DFT results

Within r2SCAN+rVV10, a surface Si atom (bonded to Cl and 2 Si, and to C of the adsorbate; 1.8 Å below the adsorbate-free surface's top heavy atom; one of 2 alike) beside reacted C2H4 (inserted into a surface Si-Si bond) on Si(100)-(2×1), with one Cl on each dimer atom (coverage 0.85 per nm²) (remark: other products may be lower) is found to have a bond length Si-Cl of 2.06 Å, a shortest bond length Si-Si of 2.33 Å, a longest bond length Si-Si of 2.37 Å and a bond length Si-C (to the adsorbate) of 1.87 Å.